With r2SCAN+rVV10, we obtain for monoclinic CsAgZrTe3 (P2_1/m) a field gradient Vzz (Zr) of -4.74 ×10²¹ V/m², a field gradient's asymmetry (Zr) of 0.13, a quadrupole coupling size (Zr) of 20.2 MHz and a highest NQR line (Zr) of 6.03 MHz.
With r2SCAN+rVV10, we obtain for monoclinic C10H20I2N2O2Si2 (P2_1/c) a field gradient Vzz (O) of 12.0 ×10²¹ V/m², a field gradient's asymmetry (O) of 0.43, a quadrupole coupling size (O) of 7.45 MHz, a highest NQR line (O) of 2.16 MHz, a field gradient Vzz (I) of 19.0 ×10²¹ V/m² and a field gradient's asymmetry (I) of 0.28.
With r²SCAN, we obtain for YMnFeB2 (I-4m2) a field gradient Vzz (Fe) of 2.45 ×10²¹ V/m², a field gradient's asymmetry (Fe) of 0.00, a field gradient Vzz (B) of 1.00 ×10²¹ V/m², a field gradient's asymmetry (B) of 0.27, a quadrupole coupling size (B) of 0.985 MHz and a highest NQR line (B) of 0.499 MHz.
With r²SCAN, we obtain for tetragonal Fe4Zn5 (I4/mmm) a field gradient Vzz (Fe) of -2.57 ×10²¹ V/m² and a field gradient's asymmetry (Fe) of 0.62.
Calculations on tetragonal SrFe4Al8 (I4/mmm) with r²SCAN yield a field gradient Vzz (Sr) of 5.56 ×10²¹ V/m², a field gradient's asymmetry (Sr) of 0.00, a quadrupole coupling size (Sr) of 41.0 MHz, a highest NQR line (Sr) of 6.83 MHz, a field gradient Vzz (Fe) of -3.79 ×10²¹ V/m² and a field gradient's asymmetry (Fe) of 0.47.
Calculations on triclinic C14H17N5OS2Zn (P-1) with r2SCAN+rVV10 yield a field gradient Vzz (Zn) of 3.25 ×10²¹ V/m², a field gradient's asymmetry (Zn) of 0.93, a quadrupole coupling size (Zn) of 9.58 MHz, a highest NQR line (Zn) of 2.56 MHz, a field gradient Vzz (O) of -19.1 ×10²¹ V/m² and a field gradient's asymmetry (O) of 0.84.
Calculations on tetragonal EuPdSi3 (I4mm) with r²SCAN yield a field gradient Vzz (Eu) of 2.96 ×10²¹ V/m², a field gradient's asymmetry (Eu) of 0.08, a quadrupole coupling size (Eu) of 64.7 MHz, a highest NQR line (Eu) of 19.4 MHz, a field gradient Vzz (Pd) of -2.08 ×10²¹ V/m² and a field gradient's asymmetry (Pd) of 0.03.
With r2SCAN+rVV10, we obtain for monoclinic CaMg2At6 (C2/m) a field gradient Vzz (Ca) of -0.42 ×10²¹ V/m², a field gradient's asymmetry (Ca) of 0.16, a quadrupole coupling size (Ca) of 0.413 MHz, a highest NQR line (Ca) of 0.088 MHz, a field gradient Vzz (Mg) of -0.073 ×10²¹ V/m² and a field gradient's asymmetry (Mg) of 0.93.